rhombohedral perovskite potassium niobate (+1.5% shear, axes [11-20] and [1-100]) was studied in r2SCAN+D3(BJ)-ATM, where its total energy per atom referenced to zero strain equals 0.687 meV per atom and its shear component of the stress tensor equals 1.154 GPa.
Ga2PtHf in No. 63 was studied in PBEsol, where its vt (polycrystal) equals 2.158 km/s and its θD from elastic constants equals 284.1 K.
Within PBEsol, ScInN2 in R-3m (at 10 GPa) is found to have a cell volume per atom of 11 Å³ per atom.
Within r2SCAN, NbNO in No. 12 is found to have a highest phonon frequency at q = 0 for the cell used in the calculation of 931.5 cm⁻¹.
AlGa2PAs2 in No. 156 was studied in PBEsol (remark: doubtful), where its ε(0) equals 14.
GaAlSe5 in No. 82 (P = 1 GPa) was studied in r2SCAN, where its ε(0) equals 22.
Cd2MgSbClI2 in No. 6 was studied in PBEsol, where its vt (polycrystal) equals 1.193 km/s and its θD from elastic constants equals 119.9 K.
Within r2SCAN, ordered In0.5Ga0.5As0.25Sb0.25P0.5 in No. 6 (P = 1 GPa) is found to have a lowest q = 0 optical phonon frequency ν_opt (minus sign if imaginary) of 46.86 cm⁻¹.
Within HSEsol, ZnCuRhAu in No. 216 is found to have a density of states within about 0.2 eV of the Fermi energy of 0.151 states/eV per atom and a Fermi-surface average of vF of 10.98 10⁵ m/s.
Within PBEsol, A15 Cr3Ge ((001) plane strained biaxially by -3%, remaining dimensions unchanged) (remark: without LO-TO splitting) is found to have a highest optical phonon frequency at Γ of 380 cm⁻¹.
Within r2SCAN-L, ε-dititanium nitride ((110) plane strained biaxially by -3%, remaining dimensions unchanged) is found to have a density of states within about 0.2 eV of the Fermi energy of 0.454 states/eV per atom, a total energy per atom referenced to zero strain of 40.77 meV per atom and an average in-plane normal stress (+ tensile, − compressive) of -18.83 GPa.
Within HISS, TiCuAl2 in P4/mmm is found to have a θD from elastic constants of 557.8 K.
Within TASK, Na2CaSnSTe3 in Cm is found to have a calculated electronic band gap of 2.1 eV.
ordered Sn0.5Ge2.5N4 in No. 216 (+1.6% equibiaxial strain in (001)) was studied in BEEF-vdW, where its cell volume per atom equals 11 Å³ per atom.
In5N2AsSb2 in R3m was studied in PBEsol, where its density of states within about 0.2 eV of the Fermi energy equals 0.200 states/eV per atom.
ZnCu2GeS3Te in No. 8 (+1.5% shear, axes [001] and [010]) was studied in N12, where its calculated electronic band gap equals 0.4 eV.
boron monoselenide in No. 186 was studied in rev-vdW-DF2, where its cell volume per atom equals 15 Å³ per atom.
Within PBEsol+D3, PNO2F6 in No. 65 (P = 2 GPa) (remark: doubtful: it relaxed to a cell whose proportions differ from the given one's by over 8%) is found to have a cell volume per atom of 10 Å³ per atom.
IrAl3 in P-3m1 was studied in PET-OMat-S (machine-learned potential), where its cell volume per atom equals 16 Å³ per atom.
AlAuSe2 in No. 84 was studied in PBEsol, where its electron band mass equals 0.45 m₀.
ordered Ga0.5Al0.5BN2 in No. 160 (-0.5% equibiaxial strain in (0001)) was studied in r2SCAN, where its a-axis lattice constant equals 2.853 Å, its unit cell dimension c equals 28.34 Å, its crystal density equals 4.347 g/cm^3, its average nearest-neighbor distance equals 1.661 Å, its smallest first-neighbour distance of gallium equals 1.856 Å and its distance from Ga to its farthest first-shell neighbor equals 1.934 Å.
Within PET-OMat-S (machine-learned potential), Os2MnV2 in No. 107 is found to have a cell volume per atom of 13 Å³ per atom.
Zr2InScC4 in No. 65 (using the ScInZr2N4 cell parameters) was studied in HSE06, where its density of states within about 0.2 eV of the Fermi energy equals 0.419 states/eV per atom.
Within r2SCAN, GaAl2BaSi in No. 107 is found to have a cell volume per atom of 22 Å³ per atom.
Within vdW-DF3-opt1, BaCaAs2 in P-6m2 is found to have a Voigt–Reuss–Hill shear modulus of 24.09 GPa, a VRH Young's modulus of 61.08 GPa, a C11 of 73.05 GPa, a C12 of 35.14 GPa, a C13 of 25.57 GPa and a C33 of 76.61 GPa.
Within HSE06, Hg5S3Te2 in I-4m2 is found to have a calculated electronic band gap of 0.0 eV.
Zn5Sn3Se8 in R-3m was studied in PBEsol (remark: without LO-TO splitting), where its highest optical phonon frequency at Γ equals 177 cm⁻¹.
AlCoTi in No. 107 was studied in r2SCAN+rVV10, where its ρ0λ within the basal plane equals 12.38 10⁻¹⁶ Ω m² and its c-axis resistivity–mean free path product equals 14.44 10⁻¹⁶ Ω m².
Within PBEsol, La2GeMoO8 in No. 82 (+1.6% equibiaxial strain in (001)) is found to have a cell volume per atom of 14 Å³ per atom.
MgNa2C2O6 in No. 166 was studied in evGW0@PBEsol, where its calculated electronic band gap equals 7.4 eV.
NiPtBaAs2 in No. 119 was studied in SevenNet-0 (machine-learned potential), where its cell volume per atom equals 22 Å³ per atom.
zinc peroxide in No. 205 (+0.5% equibiaxial strain in (110)) was studied in G0W0+BSE, where its binding energy of the first direct exciton equals 1.226 eV and its index of refraction at 589 nm (excitons included) equals 1.832.